| Crystal | Space group | Case | Functional | Remark | Result |
|---|---|---|---|---|---|
| AgCuGa2Te3S | Cm, No. 8 | - | DFT-r2SCAN | - | smallest first-neighbour distance of copper 2.275 Å; longest Cu–neighbour distance in the first coordination sphere 2.275 Å |
| SrCu2O3 | Cmmm, No. 65 | under 15 GPa pressure | DFT-PBEsol | doubtful | smallest first-neighbour distance of copper 1.855 Å |